DFT results

pristine am-InGaZnO4 surface, surface O atom (bonded to 2 Ga; 0.4 Å below the surface's top heavy atom) | r2SCAN ΔSCF on r2SCAN+rVV10 geometries (remark: its lab check passed, but had no case like this; one small patch, and a learned potential made the glass) | O 1s CEBE (vs. vacuum, calibrated to one measured line): 535.70 eV | XPS chemical shift of O 1s from the substrate component: -0.34 eV | initial-state contribution to the O 1s core-level shift relative to the substrate peak: -0.66 eV | final-state contribution to the O 1s core-level shift relative to the substrate peak: 0.32 eV
F on Se's site in free-standing monolayer 1T-SnSe2 | r2SCAN+rVV10 | ground-state charge for electron chemical potential at midgap: 1 e
H/Si(100)-(2×1) with H-Si-Si-H dimers, etch step (*Si)2(*SiH)SiF + HF(g) → (*Si)2SiF2 + *SiH2 (HF breaking the Si-Si dimer bond; biaxially strained by +2%), periodic slab with a lateral area of 1.23 nm² | transition-state theory on HSE06-D3(BJ)//r2SCAN+rVV10 (remark: r2SCAN+rVV10 missed its lab check on barriers) | log₁₀ of the barrier-crossing rate (s⁻¹ per free site) from the gas phase at 25 °C and 1 Torr: -16.5 | log₁₀ of the barrier-crossing rate (s⁻¹ per free site) from the gas phase at 250 °C and 1 Torr: -8.0 | log₁₀ of the barrier-crossing rate (s⁻¹ per free site) from the gas phase at 600 °C and 1 Torr: -3.4 | log10 of the rate constant in s⁻¹ for reaction from the adsorbed state at 25 °C: -12.0 | log10 of the rate constant in s⁻¹ for reaction from the adsorbed state at 250 °C: -1.5 | log10 of the rate constant in s⁻¹ for reaction from the adsorbed state at 600 °C: 4.1
O_i in a-In-Ga-O (In:Ga = 2:1), at a site where it rests at charge 0 as a peroxide ion, with O bonded to Ga at 2.03 Å, In at 2.17 Å, In at 2.58 Å, and O bonded to Ga at 2.13 Å, In at 2.23 Å | r²SCAN (remark: a learned potential made the glass; not checked against measurements, and a related check on crystals missed; a single hole may be bound too weakly; one site in one model) | Ec − ε(0/−1): -0.15 eV | Ec − ε(−1/−2): 0.90 eV | ε(0/−1) − Ev: 1.59 eV | ε(−1/−2) − Ev: 0.54 eV
near-interface N dangling bond with three Ga back bonds for Si3N4 on polar-oriented GaN, 0.8 Å into the GaN from interface 2, the N face, (000-1), of GaN against Si3N4, total charge 0, reaction: N• + H2 → N-H + H | HSE06 (remark: one path at one site in one model; the released atom ends up bonded, not free; the reactants have a lower arrangement; not checked against measurements) | ΔEIS vs. DB⁰ + H2(g): 0.41 eV
amorphous Al2O3 with 7.2 OH per nm², reaction Mo(CO)6 → Mo(CO)5* + CO at a full inhibitor layer of butylphosphonic acid (bound by BuPO3H2 + OH* → PC4H10O3* + H2O; 5.4 per nm²), less one molecule per cell,, 1.11 nm² cell, gas at 10 Pa | transition-state theory on rev-vdW-DF2//r2SCAN+rVV10 (remark: not checked against measurements; from a constrained structure, not a true saddle; one patch of a glass that a learned potential made; the reference layer relaxed to a lower form; the slab has a lower form; with estimated vibrations) | log10(k/s⁻¹) from the adsorbed state at 250 °C: -38.0
Mo(110) + 14.3 F/nm² (adsorbed on the bare surface), reaction HF(g) → F(surface) + 1/2 H2(g), lateral cell area of 0.84 nm² | RPBE//r2SCAN+rVV10 (remark: r2SCAN+rVV10 missed its lab check) | cumulative average reaction energy up to this coverage, starting from zero: -0.83 eV
NiSi in Pnma, No. 62, off-center H on the Si site | PBEsol + defect scattering theory (remark: not checked against measurements) | direction-averaged residual resistivity per atomic percent in the dilute limit: 9.63 μΩ cm per at.%
beta-Si3N4, substitutional Al on the Si site complexed with substitutional C on the Si site (AlSi–CSi), charge 0, C1 symmetry, local vibrational mode: the highest of 3 | r²SCAN | harmonic vibrational frequency: 1315 cm-1 | ω_harm (¹²C → ¹³C at the defect's C): 1283 cm-1 | harmonic wavenumber after ¹⁴N → ¹⁵N isotope substitution at an N site 1.36 Å from the defect C atom: 1306 cm-1
Si DB with three O nearest neighbours near the interface of SiO2/4H-SiC, polar faces, 4.6 Å into the amorphous SiO2 from interface 1, the Si face, (0001), of 4H-SiC against SiO2, total charge 0, reaction: Si-H + NH3 → Si-NH2 + H2 | HSE06 (remark: one path at one site in one model; an end point may not be fully relaxed; the path dips below its start; not checked against measurements) | relative energy of the initial configuration (zero: neutral passivated defect alone + gaseous NH3): 0.19 eV
the gas-phase reaction [Y(iPr)3]2 → 2 Y(iPr)3 | a collision-limit estimate on ωB97M-V//PBE0-D3(BJ) (remark: not checked against measurements) | common logarithm of an upper bound on the high-pressure-limit rate constant in s⁻¹ at 200 °C: -3.1 | common logarithm of an upper bound on the high-pressure-limit rate constant in s⁻¹ at 300 °C: 1.0 | common logarithm of an upper bound on the high-pressure-limit rate constant in s⁻¹ at 400 °C: 3.9
single selenium atom on an unsupported h-BN monolayer missing one nitrogen atom, the relaxed defect's two sides differ, and one is called the upper | transition-state theory on r2SCAN+rVV10 (remark: not checked against measurements; only between two bound sites, not for getting free; leaving the opening costs more; rough, by a factor of ten or more; no tunnelling) | log10 of the rate of crossing the barrier through the sheet in s⁻¹ (from where it lands from above, 25 °C): -44.4 | log10 of the prefactor for crossing the barrier through the sheet in s⁻¹ (from where it lands from above, 25 °C): 12.1 | log10 of the rate of crossing the barrier through the sheet in s⁻¹ (from where it lands from above, 400 °C): -12.8 | log10 of the prefactor for crossing the barrier through the sheet in s⁻¹ (from where it lands from above, 400 °C): 12.2